HSE06 on r2SCAN geometries gives an In atom (with a share of the trapped electrons; neighbours O at 2.12, 2.21, 2.24 and 2.42 Å; nearest metal In at 2.77 Å; 4.03 Å from the defect) at interstitial H (charge -1; as a hydroxyl; nearest metals Zn at 2.4 Å, Zn at 2.4 Å, Ga at 2.5 Å, In at 2.9 Å and Ga at 2.9 Å) in underdense amorphous InGaZnO4 of density 5.53 g/cm³ (remark: such values missed their lab check, which had only other elements; a learned potential made the glass; metals trap two of the electrons, and in HSE06 such forms are almost never as stable as charge +1; includes a lasting rearrangement of the glass) a quadrupole coupling C_Q of ¹¹⁵In of -363 MHz and a field-gradient asymmetry η of 0.14.
r2SCAN with semicore states predicts that an In atom (bonded to 6 O at 2.06 to 2.39 Å) in amorphous indium gallium oxide with an atomic In:Ga ratio of 1:1 (pristine, quenched model 2) (remark: such values missed their lab check, which had only other elements; a learned potential made the glass) has a quadrupole coupling C_Q of ¹¹⁵In of -237 MHz.
r²SCAN gives an In atom (neighbours O at 2.09, 2.12, 2.20 and 2.20 Å; H at 1.73 Å; nearest metal In at 3.07 Å; 1.73 Å from the defect) at interstitial H (charge -1; as H on metal; nearest metals In at 1.7 Å, In at 2.0 Å, In at 3.0 Å, In at 3.1 Å and In at 3.1 Å) in In2O3 (amorphous) (remark: such values missed their lab check, which had only other elements; a learned potential made the glass; usually not the lowest form at this charge; includes a lasting rearrangement of the glass) a quadrupole coupling C_Q of ¹¹⁵In of -193 MHz and a field-gradient asymmetry η of 0.06.
r²SCAN gives an In atom (with a share of the trapped electrons; neighbours O at 2.10, 2.11, 2.16 and 2.29 Å; nearest metal In at 3.20 Å; 2.28 Å from the defect) at an O vacancy (charge 0; the missing O was bonded to 3 In; nearest metals In at 1.8 Å, In at 2.3 Å, In at 2.3 Å, In at 3.1 Å and In at 3.6 Å) in amorphous In-Ga-Zn oxide (In:Ga:Zn = 10:1:1) (remark: such values missed their lab check, which had only other elements; a learned potential made the glass; it may ionize in a larger cell) a quadrupole coupling C_Q of ¹¹⁵In of -261 MHz and a field-gradient asymmetry η of 0.23.
r²SCAN predicts that an In atom (bonded to 6 O; 3.92 Å from the defect) at interstitial H (charge +1; as a hydroxyl; nearest metals Zn at 2.4 Å, In at 2.7 Å, In at 2.7 Å, Zn at 2.8 Å and In at 2.9 Å) in amorphous indium zinc oxide with an atomic In:Zn ratio of 2:1 (remark: such values missed their lab check, which had only other elements; a learned potential made the glass; includes a lasting rearrangement of the glass) has a quadrupole coupling C_Q of ¹¹⁵In of -130 MHz and a field-gradient asymmetry η of 0.58.
HSE06 on r2SCAN geometries predicts that an In atom (bonded to 6 O; 2.58 Å from the defect) at interstitial H (charge +1; as a hydroxyl; nearest metals Zn at 2.3 Å, In at 2.6 Å, In at 2.6 Å, Zn at 2.6 Å and In at 3.0 Å) in a-InGaZnO (In:Ga:Zn = 4:2:3) (remark: such values missed their lab check, which had only other elements; a learned potential made the glass; the structure isn't a minimum in HSE06; includes a lasting rearrangement of the glass) has a quadrupole coupling C_Q of ¹¹⁵In of 170 MHz.
LAK on r2SCAN geometries gives an In atom (bonded to 4 O and 1 H; to 5 O without the defect; 2.21 Å from the defect) at an O vacancy holding one H (charge +1; as H on metal; the missing O was bonded to 1 In, 1 Ga and 1 Zn; nearest metals Ga at 1.8 Å, In at 2.3 Å, Zn at 2.6 Å, Ga at 3.3 Å and Zn at 3.5 Å) in a-InGaZnO (In:Ga:Zn = 2:1:1) (remark: such values missed their lab check, which had only other elements; a learned potential made the glass) a quadrupole coupling C_Q of ¹¹⁵In of 319 MHz.